Simulation summary

mBEEF predicts that a S atom occupying a Cl lattice site (SCl) (3-fold site) in Y2NCl3 (space group #60) (1 out of 12) (remark: doubtful: it includes the strain energy of another functional's geometry) has a substitution energy of 2.87 eV.

PET-OMat-S (machine-learned potential) predicts that a W atom occupying a Ti lattice site (WTi) in L12 TiPd3 (space group #221) (1 out of 8) has a substitution energy of 2.99 eV.

DFT-r2SCAN gives an In atom occupying a Nb lattice site (InNb) in intermetallic NbCo2 (space group #227) (1 out of 8) (remark: doubtful: the cells may be in different spin or electronic states, so their differences needn't come from the stated change) a substitution energy of -1.99 eV.

DFT-r2SCAN gives an Al atom occupying a Ga lattice site (AlGa) in AgCd2GaS2Se2 (space group #6) (1 out of 4) a substitution energy of -0.88 eV.

r2SCAN+SOC gives an I atom occupying a S lattice site (IS) (site 2 of 6) in NbW3S6Te2 (space group #156) (1 out of 18) (remark: doubtful: it includes the strain energy of another functional's geometry) a substitution energy of 1.48 eV.

DFT-r2SCAN gives Br substituting for S (next to 1 Cu and 3 Ti) in Cu2CoTi3S8 (space group R-3m) (1 in 16) a substitution energy of 0.25 eV.

DFT-r2SCAN predicts that a Co atom occupying a Ni lattice site (CoNi) (site 1 of 2) in intermetallic RhNi3Al4 (space group #123) (1 out of 12) has a substitution energy of 0.38 eV.

DFT-r2SCAN predicts that Ga substituting for Al (next to 1 Ag, 6 Al and 5 Cu) in Ag3Cu2Al5 (space group Cm) (1 in 15) has a substitution energy of 0.21 eV.

DFT-HSE06 gives a Zn atom occupying a Pd lattice site (ZnPd) (site 3 of 4) in titanium palladium germanide Ti2Pd9Ge (space group #123) (1 out of 36) a substitution energy of 0.36 eV.

r2SCAN+rVV10 predicts that an Ag atom occupying a Sn lattice site (AgSn) (site 1 of 2) in tin sulfide SnS2 (space group #166) (1 out of 12) has a substitution energy of 2.95 eV.

DFT-r2SCAN gives Bi substituting for Si in Nb3Si2 (space group P4/mbm) (1 in 12) a substitution energy of 3.88 eV.

DFT-HSE06 predicts that a P atom occupying a C lattice site (PC) (site 4 of 5) in niobium tungsten carbide Nb4W2C5 (space group #5) (1 out of 15) (remark: doubtful: it includes the strain energy of another functional's geometry) has a substitution energy of 1.83 eV.